Cd2STe (Pmc21) was studied in HSE06, where its average volume per atom equals 30 Å³ per atom.
Within PET-MAD-S 1.6 (machine-learned potential), the (010) surface of ZrRhGe (Pnma) (4.0 Å film) is found to have an E<sub>surf</sub> of 2.0 J m⁻².
Within r2SCAN, FeIrPt6 (I4/mmm) is found to have an elastic stiffness coefficient c<sub>13</sub> of 206.3 GPa, an elastic stiffness coefficient c<sub>33</sub> of 369.7 GPa, an elastic stiffness coefficient c<sub>44</sub> of 107.8 GPa, a largest single-site spin moment (m<sub>max</sub>) of 3.559 Bohr magnetons, a ν<sub>H</sub> of 0.334 and a longitudinal acoustic velocity (polycrystalline average) of 4.495 km/s.
A zirconium substitutional on vanadium in VSi<sub>2</sub> (P3<sub>2</sub>12, No. 153) (1 in 9) was studied in PBEsol, where its electronic DOS in a window of about ±0.4 eV centered on the Fermi energy equals 0.433 states/eV per atom.
Within PBEsol, Ba<sub>8</sub>RhAu<sub>2</sub>Cu (P2/m, No. 10) is found to have an electronic DOS in a window of about ±0.4 eV centered on the Fermi energy of 0.728 states/eV per atom.
Within WC, the FePt<sub>2</sub>Zn (1 1 0) surface (P4/mmm, No. 123) (5.9 Å film) is found to have a theoretical bandgap energy of 0.0 eV.
Ca2Zn2SiGe (P-6m2) was studied in HSE06, where its electronic DOS in a window of about ±0.2 eV centered on the Fermi energy equals 0.131 states/eV per atom.
Within r2SCAN+SOC, neutral hydrogen at an interstitial site in Nb<sub>10</sub>Ga<sub>3</sub>Sn<sub>3</sub> (P1, No. 1) (32-atom cell, from the pure elements) (remark: doubtful: it includes the strain energy of another functional's geometry) is found to have an energy of formation of -0.3 eV.
Within PBEsol+DMFT, a scandium substitutional on manganese in L21 MnRu<sub>2</sub>Sb (1 in 8) is found to have a maximum PM-phase persistent d-shell moment of 3.675 Bohr magnetons and a maximum instantaneous local moment of a d shell of 3.813 Bohr magnetons.
the CeSi<sub>2</sub> (1 1 0) surface (I4<sub>1</sub>/amd, No. 141) (10.0 Å film) was studied in r2SCAN+SOC (remark: doubtful: it includes the strain energy of another functional's geometry), where its E<sub>surf</sub> equals 1.0 J m⁻².
Within LDA, neutral antisite gallium on the scandium sublattice in Sc<sub>3</sub>GaO (Pm-3m, No. 221) (40-atom cell) is found to have an electronic DOS in a window of about ±0.4 eV centered on the Fermi energy of 0.623 states/eV per atom.
Ge<sub>4</sub>Si<sub>9</sub>C (Cm, No. 8) was studied in r2SCAN, where its mean nearest-neighbour (NN) distance of germanium for a coordination number of 4 equals 2.392 angstrom.